{"formula": "Au₂InSb", "sg": "P4/mmm, No. 123", "xc": "optB88-vdW", "enthalpy of formation [eV per atom]": 0.0}
{"formula": "Ge₅C", "sg": "Fmmm, No. 69", "xc": "PET-OMAD-S (machine-learned potential)", "enthalpy of formation [eV per atom]": 0.5}
{"formula": "BaGa₂B₂O₇", "sg": "Cmcm, No. 63", "xc": "DFT-r2SCAN", "enthalpy of formation [eV per atom]": -2.6}
{"formula": "MnRh2In4", "sg": "P4/mmm", "xc": "r2SCAN+rVV10", "enthalpy of formation [eV per atom]": -0.4}
{"formula": "RbMgInTe2", "sg": "Cmme", "xc": "PET-MAD-S 1.6 (machine-learned potential)", "enthalpy of formation [eV per atom]": -0.8}
{"formula": "V6CSb", "sg": "R-3", "xc": "r2SCAN+SOC", "remark": "doubtful: it includes the strain energy of another functional's geometry", "enthalpy of formation [eV per atom]": -0.2}
{"formula": "cubic MgMn₂O₄", "xc": "DFT-r2SCAN", "enthalpy of formation [eV per atom]": -2.3}
{"formula": "CBr₃F₃Ge", "sg": "C2/m, No. 12", "xc": "r2SCAN+D3(BJ)", "enthalpy of formation [eV per atom]": -1.3}
{"formula": "TiCo₅", "sg": "Cm, No. 8", "xc": "DFT-PBEsol", "enthalpy of formation [eV per atom]": -0.1}
{"formula": "Ti₆Y₂N", "sg": "P3̄m1, No. 164", "xc": "DFT-r2SCAN", "enthalpy of formation [eV per atom]": -0.3}
{"formula": "Cu₂AlGaO₄", "sg": "P6̄m2, No. 187", "xc": "DFT-r2SCAN", "enthalpy of formation [eV per atom]": -1.9}
{"formula": "ordered Sn₀.₂₅Ge₀.₇₅", "sg": "P3m1, No. 156", "xc": "DFT (LDA)", "remark": "doubtful: it includes the strain energy of another functional's geometry", "enthalpy of formation [eV per atom]": 0.1}
{"formula": "Rh₂CoCuAl₄", "sg": "R3̄m, No. 166", "xc": "DFT-PBEsol", "enthalpy of formation [eV per atom]": -0.7}
{"formula": "CrWRh₁₀", "sg": "Cm, No. 8", "xc": "PET-OMat-S (machine-learned potential)", "enthalpy of formation [eV per atom]": -0.1}
{"formula": "FeV₂Si₂", "sg": "P4/mbm, No. 127", "xc": "SevenNet-0 (machine-learned potential)", "remark": "doubtful: it relaxed to a cell whose proportions differ from the given one's by over 8%", "enthalpy of formation [eV per atom]": -0.5}
{"formula": "CsTcF₆", "sg": "R3̄m, No. 166", "xc": "PET-MAD-S 1.6 (machine-learned potential)", "enthalpy of formation [eV per atom]": -2.5}
{"formula": "Au₃In₃S₃Te₂Se", "sg": "Cm, No. 8", "xc": "DFT-r2SCAN", "remark": "doubtful: this method may have relaxed the cell to another structure than the given one", "enthalpy of formation [eV per atom]": -0.3}
{"formula": "MgCrRh4Ga2", "sg": "P4/mmm", "xc": "r2SCAN+rVV10", "enthalpy of formation [eV per atom]": -0.6}
{"formula": "CoIn8", "sg": "P-62m", "xc": "DFT-r2SCAN", "enthalpy of formation [eV per atom]": 0.0}
{"formula": "Hf₂Ta₃Si₄", "sg": "P2₁/c, No. 14", "xc": "DFT-r2SCAN", "enthalpy of formation [eV per atom]": -0.8}
{"formula": "RuCrSb2", "sg": "Pmc21", "xc": "DFT-PBEsol", "enthalpy of formation [eV per atom]": 0.0}
{"formula": "Zr2WTi2C5", "sg": "R-3m", "xc": "DFT-HSE06", "enthalpy of formation [eV per atom]": -0.8}
{"formula": "Mg₃Y₄Co₂", "sg": "P2/m, No. 10", "xc": "DFT-PBEsol", "enthalpy of formation [eV per atom]": -0.2}
{"formula": "ReZr₂S₂Se₄", "sg": "P3m1, No. 156", "xc": "rev-vdW-DF2", "enthalpy of formation [eV per atom]": -0.9}